crystal, space group, functional, result
Ce2AmO6, No. 164, r²SCAN, plasma frequency 1.34 eV; rms Fermi velocity 1.94 ×10⁵ m/s; resistivity times mean free path 53.8 ×10⁻¹⁶ Ω m²; lowest plasma frequency 0.05 eV; highest plasma frequency 1.64 eV; resistivity times mean free path along best axis 35.9 ×10⁻¹⁶ Ω m²
RbCaNdCl6, P-31c, r2SCAN+rVV10, hole mass (in the ab plane) 13 m_e; hole mass (along c) 2.6 m_e